Simulation summary

NiAg2Al3 in P4/mmm, (110) surface, 8.4 Å film / DFT-r2SCAN / electronic density of states near the Fermi level (within about 0.2 eV) 0.318 states/eV per atom
AgCu6 in C2/m / DFT-PBEsol / electronic density of states near the Fermi level (within about 0.2 eV) 0.295 states/eV per atom
PdNiSi2 in Pmc21, (010) surface, 17.5 Å film / DFT-PBE / electronic density of states near the Fermi level (within about 0.2 eV) 0.413 states/eV per atom
ZrWC2 in P-6m2 / optB88-vdW / electronic density of states near the Fermi level (within about 0.2 eV) 0.630 states/eV per atom / average electron speed at the Fermi level 3.110 10⁵ m/s
beta-tin elemental silicon in I4_1/amd, (001) face, 10.6 Å film / PW91 (remark: doubtful) / electronic density of states near the Fermi level (within about 0.2 eV) 0.339 states/eV per atom
MnNbAs2 in P-3m1, (10-10) face, 9.3 Å film / DFT-PBEsol / electronic density of states near the Fermi level (within about 0.2 eV) 0.729 states/eV per atom / spin polarization near the Fermi level -32.01 % / highest spin moment of any atom 3.602 μ_B
MnP-type NiSi in Pnma, (010) surface, 10.2 Å film / PW91 / electronic density of states near the Fermi level (within about 0.2 eV) 0.360 states/eV per atom
HfSn2, (0001)-oriented film, about 13 Å thick / DFT-PBE / electronic density of states near the Fermi level (within about 0.2 eV) 0.617 states/eV per atom
Co3ZnSi5 in P3m1, (11-20) face, 5.7 Å film / DFT-PBE / electronic density of states near the Fermi level (within about 0.2 eV) 0.595 states/eV per atom
ZrSeTe in P3m1, free-standing 2D crystal, 5 layers / PW91 / electronic density of states near the Fermi level (within about 0.2 eV) 0.258 states/eV per atom
Ru2NiSi6 in Immm, (100) surface, 5.8 Å film / DFT-PBE / electronic density of states near the Fermi level (within about 0.2 eV) 0.469 states/eV per atom
PdNiGeSi in Pmm2, (110) face, 7.0 Å film / DFT-r2SCAN / electronic density of states near the Fermi level (within about 0.2 eV) 0.343 states/eV per atom
LuAuSn in F-43m, (110) surface, 7.0 Å film / DFT-PBE / electronic density of states near the Fermi level (within about 0.2 eV) 0.928 states/eV per atom
La2MnGa6 in Fm-3m, (111) face, 5.1 Å film / PW91 / electronic density of states near the Fermi level (within about 0.2 eV) 0.706 states/eV per atom / spin polarization near the Fermi level 0.51 % / highest spin moment of any atom 3.259 μ_B
HfTaTe4 in P2/m, free-standing 2D crystal, 2 layers / r2SCAN+rVV10 / electronic density of states near the Fermi level (within about 0.2 eV) 0.495 states/eV per atom
Ti2SiGe in C2/m, (010) face, 5.5 Å film / DFT-PBE / electronic density of states near the Fermi level (within about 0.2 eV) 0.995 states/eV per atom
RuNiAl2 in P4/mmm, (110) face, 10.5 Å film / DFT-PBE / electronic density of states near the Fermi level (within about 0.2 eV) 0.558 states/eV per atom
EuGe2-type CaSi2 in P-3m1, (11-20) surface, 3.9 Å film / DFT (LDA) / electronic density of states near the Fermi level (within about 0.2 eV) 0.428 states/eV per atom
TiTaSiGe in Cm, (010) face, 7.1 Å film / optB86b-vdW / electronic density of states near the Fermi level (within about 0.2 eV) 0.804 states/eV per atom
alpha-zirconium monosilicide in Pnma, (010) face, 9.5 Å film / DFT-PBE (remark: doubtful) / electronic density of states near the Fermi level (within about 0.2 eV) 0.379 states/eV per atom
PtTe in R-3m, (10-11) surface, 6.8 Å film / DFT-PBEsol / electronic density of states near the Fermi level (within about 0.2 eV) 0.452 states/eV per atom
HfTa2Ge6 in C222, (001) face, 20.5 Å film / r2SCAN+rVV10 / electronic density of states near the Fermi level (within about 0.2 eV) 0.433 states/eV per atom
CuSb2GaSe5 in P3m1, free-standing 2D crystal, 2 layers / DFT (LDA) / electronic density of states near the Fermi level (within about 0.2 eV) 0.199 states/eV per atom
gold, (001) face, 4.1 Å film / PBE+D3 / electronic density of states near the Fermi level (within about 0.2 eV) 0.302 states/eV per atom